First-principles data

1. bare amorphous InGaZnO4, surface Ga atom (bonded to 3 O, and to F of the adsorbate; 1.1 Å below the adsorbate-free surface's top heavy atom) beside intact adsorbed MoF6, coverage 0.86 per nm²: HSE06 ΔSCF on r2SCAN+rVV10 geometries (remark: its lab check passed, but had no case like this; one small patch, and a learned potential made the glass; partly dissociated, with a bond stretched by over 18%; a bond of the surface opens) core-level Ga 2p3/2 binding-energy shift (relative to the substrate's own line) 1.07 eV
2. C at the Ru/TiN coincidence phase boundary, (0001) plane of Ru against the N-terminated (111) plane of TiN, substitutional at the most loosely packed Ru site, 1.01 nm² per solute, 16:13 supercell matching, rotation 13.9°, in-plane strain in TiN of 0.3% and 0.3%: r²SCAN (remark: not checked against measurements; an idealized interface, with no sites tried inside the TiN; the solute relaxes over 1 Å off that site) segregation energy from an interstitial site in bulk Ru (negative if bound) 1.84 eV
3. Ta6Zn7 (space group R-3m), crystal structure from r2SCAN: PBEsol ballistic conductance per area (across the (0001) plane) 0.295 ×10¹⁵ S/m², ballistic conductance per area (across the (10-10) plane) 0.234 ×10¹⁵ S/m², ballistic conductance per area (across the (11-20) plane) 0.232 ×10¹⁵ S/m², ballistic conductance per area (across the (10-11) plane) 0.240 ×10¹⁵ S/m²
4. gas-phase reaction MoCl5 + HOSiH2OSiH2OH → Mo(OSiH2OSiH2OH)Cl4 + HCl, second reactant: a molecular model of a pair of neighbouring silanols; surface modeled: silica: ωB97X-D3(BJ) Mo-Cl distance (reacting bond in the first reactant) 2.28 Å, Mo-Cl Mayer bond order (reacting bond in the first reactant) 1.13, Hirshfeld charge on the Mo in the first reactant 0.65 e, H-O distance (shorter reacting bond in the second reactant) 0.96 Å, H-O Mayer bond order (shorter reacting bond in the second reactant) 0.94, H-O distance (longer reacting bond in the second reactant) 0.97 Å
5. bare Ru(0001), surface Ru atom (bonded to 9 Ru, and to 2 C of the adsorbate; 0.1 Å above the adsorbate-free surface's top heavy atom) beside intact adsorbed C2H4, coverage 0.99 per nm²: RPBE ΔSCF on r2SCAN+rVV10 geometries core-level Ru 3d5/2 binding energy (from the Fermi level, calibrated to one measured line) 279.88 eV, core-level Ru 3d5/2 binding-energy shift (relative to the substrate's own line) -0.12 eV
6. reaction IrCp(CO)2* + O* → IrCp(CO)* + CO2* on Ir(211): harmonic transition-state theory on optB88-vdW//rev-vdW-DF2 (remark: the same calculation in rev-vdW-DF2 missed its lab check on barriers; a pose with a barely broken bond is lower; a lower path, on which other bonds change too, may exist; only an estimate, as no saddle converged) log10 of the forward rate constant in s⁻¹ (200 °C, per site at unit coverages) -7.3, log10 of the forward rate constant in s⁻¹ (300 °C, per site at unit coverages) -3.8, log10 of the forward rate constant in s⁻¹ (400 °C, per site at unit coverages) -1.4
7. gas-phase dissociative electron attachment e⁻ + TaCl4(OPh) → TaCl3(OPh) + Cl⁻: PBE0-D3(BJ)//ωB97X-D3(BJ) (remark: not checked against measurements) thermochemical threshold energy at 0 K 0.39 eV
8. O/IrAl(110), CsCl-type substrate, O coverage of 4.0 atoms/nm² after random deposition and anneal, averaged over 2 configurations, surface cell area 101 Å²: PBEsol + SOC + Boltzmann transport (remark: the same calculation in r2SCAN missed its lab check on pure metals; a wider cell would probably scatter more) diffuseness 1 - p of electron scattering (share of drift momentum lost, 0 if specular) 0.454, added resistivity times thickness per surface of a thick film (averaged over current directions) 19.70 μΩ cm nm, added resistivity times thickness per surface of a thick film (current along [001]) 16.85 μΩ cm nm, added resistivity times thickness per surface of a thick film (current along [1-10]) 22.44 μΩ cm nm